Simulation summary

[LAK on r2SCAN geometries] a-InGaZnO₄ (low density, 4.75 g/cc), Ga atom (bonded to 4 O; 2.72 Å from the defect) at an O vacancy (charge 0; the missing O was bonded to 1 In, 1 Ga and 1 Zn; nearest metals In at 1.5 Å, Zn at 1.7 Å, Ga at 2.7 Å, Zn at 2.9 Å and Zn at 3.5 Å) (remark: such values missed their lab check; a learned potential made the glass; includes a lasting rearrangement of the glass): ⁷¹Ga quadrupole coupling C_Q (eQV_zz/h) = 26.4 MHz